Simulation summary

C2 N5 Ti6 Zr1 (space group Cm), -3% uniaxial strain parallel to [010] / r2SCAN meta-GGA / maximum distance from Ti to its first-shell neighbors: 2.290 Å / avg. transverse strain ε_T: 0.624 %